Q: What does PBEsol on HSE06 geometries give for a Co dopant on a Hf site in hafnium silicate [I41/amd] (charge 0, spin 5/2, about Cs symmetry, nucleus: Co with 6 O at 1.98 to 2.12 Å, part of the defect and with the most spin) (remark: transition-metal guests' couplings missed their lab check; the orbital term is left out, and may be large)?
A: The isotropic HFC a_iso for cobalt-59 is -114 MHz and the b(⁵⁹Co) (defined by A∥ = a + 2b) is 13.5 MHz.

Q: What does DD-PBE0 on HSE06 geometries give for a Co dopant on a La site in A-lanthanum oxide (charge -1, spin 3/2, about C3v symmetry, nucleus: Co with 4 O at 2.00 to 2.08 Å, part of the defect and with the most spin) (remark: transition-metal guests' couplings missed their lab check; the orbital term is left out, and may be large)?
A: The isotropic HFC a_iso for cobalt-59 is -115 MHz and the b(⁵⁹Co) (defined by A∥ = a + 2b) is -44.4 MHz.